Calculated properties

| compound | case | functional | remark | result |
|---|---|---|---|---|
| C at the asymmetric 35.4° grain boundary (1 -4 1)/(-11 -4 5) (Σ27) in fcc Cu | lowest arrangement found, 2.46 solute atoms per nm² | r2SCAN + Landauer transport | this method missed its lab check on pure metals' clean boundaries; the solute changed the boundary's structure | ΔRA relative to the clean boundary 0.182 fΩ m²; area-specific resistance 0.349 fΩ m²; average electron reflection coefficient 28.3 %; Landauer conductance divided by cross-sectional area 0.8107 ×10¹⁵ S/m² |
| Co substituting for Si at the Σ11 (113)[11̄0] symmetric tilt grain boundary in fluorite CoSi₂ | 1.07 solute atoms per nm² | PBEsol + Landauer transport | the same calculation in r2SCAN missed its lab check on pure metals' clean boundaries; what a magnetic solute adds depends strongly on the functional; the functionals differ on the solute's moment; may not be converged; its magnetic state is unsure | ΔRA relative to the clean boundary -0.24 fΩ m²; area-specific resistance 1.63 fΩ m²; average electron reflection coefficient 56.9 %; Landauer conductance divided by cross-sectional area 0.3490 ×10¹⁵ S/m² |
| asymmetric Σ23 high-angle grain boundary of bcc Mo, (5 1̄4 3)/(5̄ 1̄3 6), 40.5°, hosting an C interstitial | site ranked 3 of 82 from the most stable by a learned potential, 0.66 solute atoms per nm² | r2SCAN + Landauer transport | this method missed its lab check on pure metals' clean boundaries | ΔRA relative to the clean boundary 0.038 fΩ m²; area-specific resistance 0.966 fΩ m²; R̄ (incident from (5 1̄4 3) grain) 54.4 %; R̄ (incident from (5̄ 1̄3 6) grain) 53.7 %; Landauer conductance divided by cross-sectional area 0.5596 ×10¹⁵ S/m² |
| B at the Σ5 [001] symmetric tilt grain boundary with (210) boundary plane in fcc Ir | interstitial, 6.05 solute atoms per nm² | PBEsol + spin-orbit coupling + Landauer transport | the same calculation in r2SCAN missed its lab check on pure metals' clean boundaries; the solute changed the boundary's structure; may not be converged | ΔRA relative to the clean boundary 0.413 fΩ m²; area-specific resistance 0.909 fΩ m²; average electron reflection coefficient 64.0 %; Landauer conductance divided by cross-sectional area 0.7041 ×10¹⁵ S/m² |
| F in fcc Rh (at the Σ3 (112)[11̄0] STGB) | substituting for Rh, 5.65 solute atoms per nm² | LAK + Landauer transport | the same calculation in r2SCAN missed its lab check on pure metals' clean boundaries; may not be converged | ΔRA relative to the clean boundary 0.274 fΩ m²; area-specific resistance 0.622 fΩ m²; average electron reflection coefficient 59.2 %; Landauer conductance divided by cross-sectional area 0.9519 ×10¹⁵ S/m² |
| S at the Σ7 (21-30)[0001] symmetric tilt grain boundary in hcp Ru | substituting for Ru, 1.64 solute atoms per nm² | r2SCAN + Landauer transport | this method missed its lab check on pure metals' clean boundaries; may not be converged | ΔRA relative to the clean boundary 0.128 fΩ m²; area-specific resistance 0.704 fΩ m²; average electron reflection coefficient 50.8 %; Landauer conductance divided by cross-sectional area 0.7216 ×10¹⁵ S/m² |
| CsCl-type NiAl Σ3 (112)[11̄0] symmetric tilt boundary with Co replacing Al | 4.98 solute atoms per nm² | PBEsol + Landauer transport | the same calculation in r2SCAN missed its lab check on pure metals' clean boundaries; the solute changed the boundary's structure; the functionals differ widely on the added resistance; what a magnetic solute adds depends strongly on the functional; the functionals differ on the solute's moment; may not be converged; its magnetic state is unsure | ΔRA relative to the clean boundary 0.439 fΩ m²; area-specific resistance 0.719 fΩ m²; average electron reflection coefficient 43.1 %; Landauer conductance divided by cross-sectional area 0.5985 ×10¹⁵ S/m² |
| CsCl-type RuAl Σ3 (112)[11̄0] symmetric tilt boundary with Mn replacing Ru | 4.59 solute atoms per nm² | LDA + Landauer transport | the same calculation in r2SCAN missed its lab check on pure metals' clean boundaries; the solute changed the boundary's structure; what a magnetic solute adds depends strongly on the functional; may not be converged | ΔRA relative to the clean boundary 0.786 fΩ m²; area-specific resistance 1.40 fΩ m²; average electron reflection coefficient 65.8 %; Landauer conductance divided by cross-sectional area 0.4682 ×10¹⁵ S/m² |